[r2SCAN meta-GGA] NiSc2Si2 [C2/m]: energy of formation = -0.89 eV/atom
[HSE06 hybrid DFT] BiO4Y [P4/nbm]: energy of formation = -2.01 eV/atom